Calculated properties

methylated a-SiO2 representing SiOCH, with surface densities of 2.8 nm⁻² for Si-CH3 and 1.4 nm⁻² for OH, reaction O-[C5H13O2Si]* + MoO2Cl2 → O-MoO2Cl* + [C5H13O2Si]Cl at a full inhibitor layer of trimethoxy(propyl)silane (bound by Si(nPr)(OMe)3 + H* → SiC5H13O2* + CH4O; 0.7 per nm²), A = 1.45 nm² per cell
functional: HSE06-D3(BJ)//r2SCAN+rVV10
remark: not checked against measurements; one patch of a glass that a learned potential made; the slab may have a lower form
transition-state energy relative to the separated reactants: 0.79 eV
ΔE‡ (from the adsorbed state): 1.34 eV
reaction energy before product desorption, relative to the separated reactants: -0.19 eV
reaction energy including product desorption, relative to the separated reactants: 0.58 eV

a-Si3N4 with an areal density of 4.3 per nm² for NH2 and 4.3 per nm² for NH, reaction Mo(CO)6 → Mo(CO)5* + CO at a full inhibitor layer of trichloro(propyl)silane (bound by Si(nPr)Cl3 + H* → SiC3H7Cl2* + HCl; 2.6 per nm²), A = 1.16 nm² per cell
functional: rev-vdW-DF2//r2SCAN+rVV10
remark: not checked against measurements; its edge-sharing tetrahedra may be unusually reactive; one patch of a glass that a learned potential made; the slab has a lower form
transition-state energy relative to the separated reactants: 2.00 eV
ΔE‡ (from the adsorbed state): 2.53 eV
transition-state destabilization by the inhibitor (positive if raised), inhibited minus uninhibited surface at their respective best sites: 1.34 eV
reaction energy before product desorption, relative to the separated reactants: 1.25 eV
reaction energy including product desorption, relative to the separated reactants: 1.27 eV

amorphous Al2O3 with 7.2 OH per nm², reaction O-H* + MoCl5 → O-MoCl4* + HCl at a full inhibitor layer of dichlorodimethylsilane (bound by SiMe2Cl2 + H* → SiC2H6Cl* + HCl; 3.6 per nm²), 1.11 nm² cell
functional: HSE06-D3(BJ)//r2SCAN+rVV10
remark: not checked against measurements; from a constrained structure, not a true saddle; one patch of a glass that a learned potential made; the slab has a lower form
transition-state energy relative to the separated reactants: 4.10 eV
ΔE‡ (from the adsorbed state): 4.74 eV
transition-state destabilization by the inhibitor (positive if raised), inhibited minus uninhibited surface at their respective best sites: 5.55 eV

bare TiN(100), reaction [C2H6N]* + Ru(C6H6)(chd) → [C2H6N]Ru(C6H6)* + chd (Ru(C6H6)(chd) = (benzene)(1,3-cyclohexadiene)ruthenium) at a full inhibitor layer of bis(dimethylamino)dimethylsilane (bound by SiMe2(NMe2)2 → SiC4H12N* + C2H6N*; 1.1 per nm²), 1.78 nm² cell
functional: optB88-vdW//r2SCAN+rVV10
remark: not checked against measurements; from a constrained structure, not a true saddle; the true top may be higher
transition-state energy relative to the separated reactants: 1.71 eV

amorphous HfO2 with 6.7 OH per nm², reaction O-H* + Hf(MeCp)2Me(OMe) → O-Hf(MeCp)2(OMe)* + CH4 (Hf(MeCp)2Me(OMe) = methoxo(methyl)bis(methylcyclopentadienyl)hafnium) at a full inhibitor layer of acetylacetone (enol) (bound by Hacac + OH* → C5H7O2* + H2O; 3.3 per nm²), less one molecule per cell,, 1.19 nm² cell
functional: ωB97M-V//r2SCAN+rVV10
remark: not checked against measurements; an unconfirmed saddle; one patch of a glass that a learned potential made
transition-state energy relative to the separated reactants: 1.20 eV
ΔE‡ (from the adsorbed state): 2.18 eV
transition-state destabilization by the inhibitor (positive if raised), inhibited minus uninhibited surface at their respective best sites: 1.69 eV

W (110), bare, reaction [C5H7O2]* + Mo(cht)(CO)3 → [C5H7O2]Mo(cht)(CO)2* + CO (Mo(cht)(CO)3 = tricarbonyl(cycloheptatriene)molybdenum) at a full inhibitor layer of acetylacetone (enol) (bound by Hacac → C5H7O2* + ½ H2; 2.7 per nm²), A = 1.48 nm² per cell
functional: rev-vdW-DF2//r2SCAN+rVV10
remark: not checked against measurements; a spectator ligand has slipped on or left its metal; from a constrained structure, not a true saddle
transition-state energy relative to the separated reactants: 2.14 eV
ΔE‡ (from the adsorbed state): 2.68 eV

Ru (0001), bare, reaction RuCpEt(CO)2 → C9H9O2Ru* + H* (by C-H scission; RuCpEt(CO)2 = dicarbonyl(cyclopentadienyl)(ethyl)ruthenium) at a full inhibitor layer of acetic acid (bound by AcOH → C2H3O2* + ½ H2; 7.6 per nm²), A = 1.57 nm² per cell
functional: optB88-vdW//r2SCAN+rVV10
remark: not checked against measurements; from a constrained structure, not a true saddle; the inhibitors move aside, over an unknown barrier
transition-state energy relative to the separated reactants: 3.33 eV
ΔE‡ (from the adsorbed state): 3.93 eV
transition-state destabilization by the inhibitor (positive if raised), inhibited minus uninhibited surface at their respective best sites: 5.56 eV

Cu (100), bare, reaction HfCl4 → HfCl3* + Cl* at a full inhibitor layer of aniline (bound by aniline → C6H6N* + ½ H2; 3.9 per nm²), A = 1.01 nm² per cell
functional: r2SCAN+rVV10
remark: not checked against measurements; the inhibitors move aside, over an unknown barrier; the top may be a constrained point on the way into the layer
transition-state energy relative to the separated reactants: -0.05 eV
ΔE‡ (from the adsorbed state): 0.59 eV
transition-state destabilization by the inhibitor (positive if raised), inhibited minus uninhibited surface at their respective best sites: 1.31 eV